DFT results

compound & case & functional & remark & activation barrier from the adsorbed reactant [eV] & energy of the transition state relative to the gas-phase reactant [eV] \\
\hline
reaction RuCp2* → Ru(Cp)* + (Cp)* on Ru(0001) precovered with 7.5 H per nm² & 1.59 nm² cell & r2SCAN+rVV10//rev-vdW-DF2 & the same calculation in rev-vdW-DF2 missed its lab check on clean surfaces' barriers; DFT didn't follow the whole path & 1.50 & 0.13 \\